DFT results

Crystal	Symmetry	System	Theory	Remark	Result	observed
(010) LaPTe surface	Pnma	4.0 Å film	HSEsol	-	calculated electronic band gap 1.18 eV	-
Ga3MgCa4	P4/mmm	substitutional Hg on the Ga site (site 1 of 3), 1 in 12	r2SCAN-L	-	density of electronic states g(E) within roughly 0.4 eV on either side of the Fermi level 0.477 states/eV per atom	-
Al2Ta3ZrC2	P3m1	neutral Al self-interstitial, 32-atom cell, from the pure elements	mBEEF	doubtful: it includes the strain energy of another functional's geometry	E_f 1.27 eV	-
(110) Ga2AsSb surface	Pmn21	8.1 Å film	SevenNet-l3i5+D3(BJ) (machine-learned potential)	-	surface energy γ 0.80 J m-2	-
(010) Sb4Se3Te3 surface	Immm	6.0 Å film	DFT-HSE06	-	calculated electronic band gap 0.00 eV	bulk Sb2Se1.5Te1.5 (alloy): optical gap 0.09 eV (optical properties)
(11-20) AuK2Cs3As2 surface	R-3m	14.9 Å film	DFT-HSE06	-	calculated electronic band gap 0.70 eV	-
CdBeSe2	Pmn21	substitutional Mg on the Be site, 1 in 8	r2SCAN+D3(BJ)-ATM	-	substitutional energy -1.08 eV	-
BiSn3Mg4Ba2	P-4m2	neutral Sn-site vacancy (5-fold site), 30-atom cell	r2SCAN+SOC	doubtful	density of electronic states g(E) within roughly 0.4 eV on either side of the Fermi level 0.277 states/eV per atom	-
Ga4CuRh3	I4/mmm	-	DFT-HSE06	-	calculated electronic band gap 0.00 eV	-
BaLiP	P-6m2	substitutional Sc on the Ba site, 1 in 8	DFT-HSE06	doubtful: it includes the strain energy of another functional's geometry	substitutional energy 1.79 eV	-
Ta2AlScO8	P2/m	neutral O-site vacancy (next to 2 Sc and 1 Ta), 24-atom cell	r2SCAN+rVV10	doubtful	net μ_spin per cell 0.500 μB; largest on-site spin moment 0.188 μB	-
Co3Ni4Cu	P4mm	-	WC	-	density of electronic states g(E) within roughly 0.4 eV on either side of the Fermi level 1.203 states/eV per atom; spin polarization P close to the Fermi level -59.61 %; largest on-site spin moment 1.719 μB	-
GdNbO4 (gadolinium niobate)	C2/c	substitutional C on the O site (3-fold site), 1 in 16	DFT-PBEsol	-	lattice parameter b 11.04 Å; atomic volume change ΔΩ/Ω0 1.522 %	-
RhMo3Nb4	Pmmm	substitutional Hf on the Nb site (next to 4 Mo and 4 Rh), 1 in 16	DFT-HSE06	-	density of electronic states g(E) within roughly 0.4 eV on either side of the Fermi level 0.484 states/eV per atom	-
Ga5Sc7Ge6O30	P1	-	DFT-r2SCAN	-	θD from elastic constants 553.4 K	-
Au3V	P63/mmc	-	MS1	not the ground state	net spin moment 0.65 μ_B/atom	-
Zn3S2Te	Imm2	-	Stillinger-Weber (force field)	-	VRH shear modulus G 35.11 GPa; polycrystalline Young's modulus (Hill) 93.00 GPa; polycrystalline Poisson's ratio ν (Hill average) 0.324; polycrystalline longitudinal sound velocity 5.357 km s⁻¹; polycrystalline shear wave velocity 2.732 km s⁻¹; θD from elastic constants 321.3 K	-
(100) Al4Cr3 surface	I4/mmm	7.5 Å film	optB86b-vdW	doubtful: it includes the strain energy of another functional's geometry	surface energy γ 2.40 J m-2	-
Mg3Ag12Al	P4/mmm	neutral Al interstitial, 32-atom cell	DFT-PBEsol	doubtful	density of electronic states g(E) within roughly 0.4 eV on either side of the Fermi level 0.311 states/eV per atom	-
Sn2SrBaO4	Pmm2	-	DFT (LDA)	-	hole conductivity effective mass (directional harmonic mean) 1.535 mₑ; enthalpy of mixing ΔH_mix from the Pmmn end members SrSnO2 and BaSnO2 15.43 meV atom⁻¹	-
WO2 (tungsten dioxide)	Pbcn	-	DFT-r2SCAN	-	a-axis lattice constant 4.906 Å; lattice parameter b 5.696 Å; unit cell dimension c 4.718 Å; calculated density 10.87 g cm⁻³; mean NN distance 2.003 Å; average distance from W to its 6 nearest neighbors 2.028 Å	WO2 (P21/c): density 10.8 g/cm³
hexagonal YGaO3	P63cm	Te substituting for Ga, 1 in 6	DFT-HSE06	doubtful: it includes the strain energy of another functional's geometry	substitutional energy 4.89 eV	-
CsI2Br (cesium bromodiiodide)	Pnma	neutral Br-site vacancy, 32-atom cell	DFT-PBEsol	doubtful	calculated width of the largest electronic gap close to EF 0.757 eV	-
TiCsO6I	P312	neutral Ar interstitial, 27-atom cell	DFT-HSE06	-	maximum atomic displacement in the host lattice 0.292 Å	-
L12 Cu3Au	Pm-3m	substitutional Ca on the Cu site, 1 in 24	DFT-r2SCAN	-	a-axis lattice constant 3.780 Å; avg. dopant–NN distance (12 neighbors) 2.809 Å; atomic volume change ΔΩ/Ω0 3.529 %	-
Pt5InGe	P4/mmm	-	HISS	-	density of electronic states g(E) within roughly 0.4 eV on either side of the Fermi level 0.300 states/eV per atom	-
Rh5HfY4	P4/mmm	-	DFT-PBEsol	-	V/N 18.9 Å^3/atom	-
GeSi6C6Sn	Cm	neutral Si-site vacancy (site 5 of 6), 28-atom cell	MS-B86bl	-	density of electronic states g(E) within roughly 0.4 eV on either side of the Fermi level 0.038 states/eV per atom	-
Nb3Ru	P4/mmm	-	DFT-r2SCAN	-	a-axis lattice constant 4.556 Å; unit cell dimension c 3.217 Å	-
PtSnHfSe6	Cm	-	MACE-MPA-0+D3(BJ) (machine-learned potential)	-	heat of formation -0.69 eV atom⁻¹	-
Al12Mo	Im-3	-	r2SCAN+SOC	doubtful	density of electronic states g(E) within roughly 0.4 eV on either side of the Fermi level 0.297 states/eV per atom	-
(11-20) Ga2MoTa3C2 surface	P3m1	7.7 Å film	r2SCAN+SOC	-	density of electronic states g(E) within roughly 0.2 eV on either side of the Fermi level 0.561 states/eV per atom	-